{"compound": "ordered Ba0.5Sr0.5HfO3", "space_group": "I-42m", "method": "r²SCAN + SOC", "spin splitting of the valence band [meV]": 0.00, "conduction-band split-off energy [eV]": 0.27, "conduction band spin-splitting energy [meV]": 0.00, "linear spin-splitting coefficient of the conduction band [eV Å]": 0.06}
{"compound": "Sr3Ni4In4", "space_group": "I-43m", "method": "r2SCAN meta-GGA", "L* (CIELAB colour)": 78, "redness (a*)": -2, "b*": 7, "CIELAB chroma C*": 7}
{"compound": "Au8Zn2Al3", "space_group": "Cmmm", "method": "r2SCAN meta-GGA", "interband ε_2 at 3 eV": 5.6, "interband ε_2 at 5 eV": 3.9}
{"compound": "SrNi4Sb2", "space_group": "R-3m", "method": "r2SCAN meta-GGA", "resistivity × MFP, worst axis [×10⁻¹⁶ Ω m²]": 138}
{"compound": "Bi2InCrO6", "space_group": "P2_1/c", "method": "r²SCAN+U shifted to the HSE06 gap", "n_∞": 2.41, "high-frequency dielectric constant": 5.79, "optical constant n at 589 nm": 2.51, "birefringence in the long-wavelength limit": 0.032, "optical anisotropy Δn (589 nm)": 0.034, "Abbe no.": 18}
{"compound": "Hf4ZrRh", "space_group": "P4/mmm", "method": "r2SCAN meta-GGA", "cell volume per atom [Å³ per atom]": 20.7}
{"compound": "La2Pt4AgSn3", "space_group": "P-4m2", "method": "r2SCAN meta-GGA", "calculated band gap with SOC [eV]": 0.00}
{"compound": "MgNi6P4", "space_group": "P-6m2", "method": "r2SCAN meta-GGA", "3d orbital population per Ni atom (occupied states)": 8.8, "centre of gravity of the occupied Ni 3d states with respect to the Fermi energy [eV]": -2.72, "3p orbital population per P atom (occupied states)": 4.0, "centre of gravity of the occupied P 3p states with respect to the Fermi energy [eV]": -5.39}
{"compound": "CsK2Na3Br6", "space_group": "C2/m", "method": "r²SCAN+rVV10", "average electron effective mass [m₀]": 0.37}
{"compound": "ThMn4Al8", "space_group": "I4/mmm", "method": "r2SCAN meta-GGA", "orbital-resolved DOS at E_F for Th 6d (eV⁻¹ per Th atom)": 0.45, "orbital-resolved DOS at E_F for Th 5f (eV⁻¹ per Th atom)": 0.28, "orbital-resolved DOS at E_F for Mn 3d (eV⁻¹ per Mn atom)": 0.68, "orbital-resolved DOS at E_F for Al 3p (eV⁻¹ per Al atom)": 0.18}
{"compound": "PuZn2", "space_group": "Fd-3m", "method": "r2SCAN meta-GGA", "calculated bandgap energy [eV]": 0.00}
{"compound": "LaCuAl4Ge2", "space_group": "R-3m", "method": "r2SCAN meta-GGA", "real part of the relative permittivity at 633 nm": 14, "dielectric loss factor ε″ at 633 nm wavelength": 21}